When neutral antisite Ti on the Ag sublattice (Ti_{Ag}) (site 1 of 2) in TiAu12Ag3 (P4/mmm) (32-atom supercell, elemental reference states) is calculated with MACE-MPA-0 (machine-learned potential), the formation energy is -0.68 eV. We ran LDA on neutral antisite Se on the Te sublattice (Se_{Te}) in Sc2TeSe (P-6m2) (48-atom supercell, elemental reference states) (remark: doubtful: it includes the strain energy of another functional's geometry) and found that its formation energy is -0.60 eV.